Calculations on La4Bi3Se in P2/c, monoclinic with r²SCAN+rVV10 yield a ρλ figure of merit along the worst transport axis of 36.8 ×10⁻¹⁶ Ω m².
Calculations on VFe6Co in P4/mmm, tetragonal with DFT-r2SCAN yield a formation energy per atom of -0.11 eV per atom.
Calculations on Sc2Mg2AuHgZn2 in P-4m2, tetragonal with DFT-r2SCAN yield a formation energy per atom of -0.48 eV per atom.
With r²SCAN+rVV10, we obtain for Sn3SeS3 in P21/m, monoclinic a shear modulus of 15.6 GPa, a modulus of elasticity in tension of 38.9 GPa, a negative ratio of transverse to axial strain of 0.24, a mass density of 4.83 g/cm^3, a B of 22.0 GPa and a universal anisotropy index A^U of 1.5.
Calculations on Y2InGe2 in Cmmm, orthorhombic with DFT-r2SCAN yield a volume of 23.4 Å^3/atom.
Calculations on La[B(OH)4](SO4)·H2O in P-1, triclinic with r²SCAN + SOC yield a valence-band spin splitting of 0.00 meV, a spin-splitting coefficient α_VB of 0.00 eV Å, a conduction-electron spin splitting of 0.00 meV and a coefficient α of the linear-in-k spin splitting in the conduction band of 0.00 eV Å.
Calculations on CuPdGaO4 in Imma with DFT-r2SCAN yield a calculated VBM–CBM gap of 0.19 eV.
With GW (G0W0 from r²SCAN), we obtain for pyrochlore scandium disilicate a calculated E_g^dir of 6.83 eV, a QP weight at the VBM of 0.79 and a QP renormalization factor Z_CBM of 0.79.
Calculations on scandium trialuminide (ScAl3) in P63/mmc, hexagonal with DFT-r2SCAN yield an unscreened free-carrier plasma energy ħω_p of 4.99 eV, a lowest-energy plasmon of 15.49 eV, a −ε_1/ε_2 at 633 nm of 0.05, a solar absorptance at zero transmittance of 39 %, a visible light transmittance of a 10 nm film of 16 % and an energy width ΔE of the hyperbolic window of 0.00 eV.
With DFT-r2SCAN, we obtain for Ba2Mg6CuZn in Fm-3m, cubic a CIELAB lightness L* of 80, a CIELAB red-green coordinate a* of 0.00, a b* coordinate in CIELAB colour space of -2 and a CIE 1976 a,b chroma of 2.
With DFT-r2SCAN, we obtain for Ba9Ge4O in I4/m an incompressibility of 27 GPa.
With DFT-HSE06, we obtain for Sr2YMoO6 in C2/m a calculated VBM–CBM gap of 1.50 eV.